an adatom of Pt on free-standing monolayer 1T-PtS2 by rev-vdW-DF2 (remark: not checked against measurements) -> binding energy of the free neutral atom to the sheet (positive if bound) 3.55 eV